Simulation summary

crystal; symmetry; system; functional; remark; E_surf [J/m2]
ordered In₀.₅Al₀.₅P₀.₅As₀.₅(11-20) slab; R3m; film thickness 8.2 Å; PBEsol; doubtful: it includes the strain energy of another functional's geometry; 0.63